| compound | theory | remark | decadic logarithm of the forward rate coefficient in s⁻¹ at 200 °C | decadic logarithm of the forward rate coefficient in s⁻¹ at 300 °C | decadic logarithm of the forward rate coefficient in s⁻¹ at 400 °C | log₁₀(k_−1/s⁻¹), reverse step, per site with θ = 1 for each reacting adsorbate, T = 300 °C | log10 γ at 300 °C, γ = reaction probability per gas-surface collision |
|---|---|---|---|---|---|---|---|
| the reaction RuO4* → RuO3* + O* on Ru(10-11) | harmonic transition-state theory on optB88-vdW//rev-vdW-DF2 | the same calculation in rev-vdW-DF2 missed its lab check on barriers; it probably has a faster way to split | 11.1 | 11.3 | 11.5 | 7.9 | 0.0 |